[GGA-PBEsol] otherwise clean Si(001)-2×1, band of the symmetric Si-H stretch of SiH2 bonded to two Si (one mode per cell) at the reacting site before the step SiH2* → Si* + H2(g) (bridging the two atoms of one dimer (Si and Si)), 2.4 nm² cell (remark: not checked against measurements; rough, from few k-points): integrated IR absorption intensity per cell, summed over both in-plane polarisations = 0.1 km/mol
[GGA-PBEsol] β-phase Si₃N₄ (0001) surface with areal densities of 6.0 NH₂/nm² and 6.0 NH/nm², band of the antisymmetric C-H stretch of CH3 bonded to Si (4 modes per cell) at the reacting site after the step N-H* + SiMe3Cl → N-SiMe2Cl* + CH4, simulation cell of 1.5 nm² (remark: not checked against measurements; the product may have lower forms): infrared intensity per cell for polarization perpendicular to the surface = 3.0 km/mol
[GGA-PBEsol] alpha-cristobalite SiO₂ (101) surface carrying 4.9 × 10¹⁴ single silanols/cm², band of the bend of CH bonded to two C and Hf (mixed with the Si-O stretch of OH bonded to Si; the 5th highest in wavenumber of 6 such; 2 modes per cell) at the reacting site after the step O-H* + HfCp(NMe2)3 → O-Hf(C5H5)(NMe2)2* + HNMe2, simulation cell of 1.6 nm² (remark: not checked against measurements; the product may have lower forms): infrared intensity per cell for polarization perpendicular to the surface = 8.0 km/mol
[rev-vdW-DF2] hydroxylated α-Al₂O₃(0001) (15.3 bridging OH/nm²), band of the symmetric Si-C stretch of CH3 bonded to Si (mixed with the skeletal bend at Al bonded to six O; one mode per cell) at the reacting site after the step O-H* + SiMe3Cl → O-SiMe3* + HCl, simulation cell of 1.4 nm² (remark: not checked against measurements; the product may have lower forms; less sure, as it couples to atoms that were held): infrared intensity per cell for polarization perpendicular to the surface = 39 km/mol